DFT results

Nb₂Se₉ in #2, at 300 kelvin | r²SCAN+rVV10 | lattice thermal conductivity (κl) along [100]: 1.3 W/m·K | phonon thermal conductivity along b: 1.1 W/m·K | κ_lat (c axis): 1.1 W/m·K
Sc₂Te₃ in #71, at 600 kelvin | r²SCAN+rVV10 | lattice thermal conductivity (κl) along [100]: 3.1 W/m·K | phonon thermal conductivity along b: 3.0 W/m·K | κ_lat (c axis): 1.4 W/m·K
Mg₄MnTe₅ in #82, at 300 kelvin | r²SCAN+rVV10 | lattice thermal conductivity (κl) along [100]: 11 W/m·K | phonon thermal conductivity along b: 11 W/m·K | κ_lat (c axis): 11 W/m·K
KY2CuS4 in Cmcm, at 600 K | DFT (r2SCAN) | lattice thermal conductivity: 1.5 W/m·K | lattice thermal conductivity without isotope scattering: 1.5 W/m·K | phonon thermal conductivity κph in grains of size 100 nm: 1.2 W/m·K | lattice component of thermal diffusivity: 0.85 mm²/s | heat capacity at constant volume (Cv): 1.79 MJ/(m³ K) | heat-capacity-weighted anharmonic linewidth (% of frequency): 5.2
AuSiAs in C2, at 300 K | DFT (r2SCAN) | lattice thermal conductivity: 25 W/m·K | lattice thermal conductivity without isotope scattering: 25 W/m·K | phonon thermal conductivity κph in grains of size 100 nm: 9.1 W/m·K | lattice component of thermal diffusivity: 14 mm²/s | heat capacity at constant volume (Cv): 1.80 MJ/(m³ K) | heat-capacity-weighted anharmonic linewidth (% of frequency): 0.35
sibirskite (BCaHO₃), at 300 kelvin | DFT (r2SCAN) | lattice thermal conductivity (κl) along [100]: 5.7 W/m·K | phonon thermal conductivity along b: 5.1 W/m·K | κ_lat (c axis): 4.8 W/m·K
AcMn₂O₈Sr₃ in #38, at 300 kelvin | r²SCAN+U (remark: metallic, and in good metals electrons carry most of the heat; the lattice part leaves out scattering by electrons, so may be too high) | lattice thermal conductivity: 4.5 W/m·K | lattice thermal conductivity without isotope scattering: 4.5 W/m·K | phonon thermal conductivity κph in grains of size 100 nm: 3.2 W/m·K | lattice component of thermal diffusivity: 1.7 mm²/s | heat capacity at constant volume (Cv): 2.57 MJ/(m³ K) | heat-capacity-weighted anharmonic linewidth (% of frequency): 2.5
Se₂TbTl in #166, at 600 kelvin | r²SCAN+rVV10 | lattice thermal conductivity (κl) along [100]: 0.81 W/m·K | phonon thermal conductivity along b: 0.81 W/m·K | κ_lat (c axis): 0.62 W/m·K
Ir₂K₃O₉Zr in #194, at 300 kelvin | DFT (r2SCAN) | lattice thermal conductivity (κl) along [100]: 3.6 W/m·K | phonon thermal conductivity along b: 3.6 W/m·K | κ_lat (c axis): 4.3 W/m·K
CuGaTe₄Zn₂ in #121, at 300 kelvin | r²SCAN+rVV10 | lattice thermal conductivity: 13 W/m·K | lattice thermal conductivity without isotope scattering: 13 W/m·K | phonon thermal conductivity κph in grains of size 100 nm: 5.3 W/m·K | lattice component of thermal diffusivity: 9.1 mm²/s | heat capacity at constant volume (Cv): 1.45 MJ/(m³ K) | heat-capacity-weighted anharmonic linewidth (% of frequency): 0.99
Ag₄Ni₃O₁₀Sb₂ in #12, at 600 kelvin | r²SCAN+U | lattice thermal conductivity: 6.1 W/m·K | lattice thermal conductivity without isotope scattering: 6.2 W/m·K | phonon thermal conductivity κph in grains of size 100 nm: 4.2 W/m·K | lattice component of thermal diffusivity: 2.1 mm²/s | heat capacity at constant volume (Cv): 2.90 MJ/(m³ K) | heat-capacity-weighted anharmonic linewidth (% of frequency): 3.7
BiIn₂O₈Sb in #65, at 300 kelvin | DFT (r2SCAN) | lattice thermal conductivity (κl) along [100]: 21 W/m·K | phonon thermal conductivity along b: 12 W/m·K | κ_lat (c axis): 23 W/m·K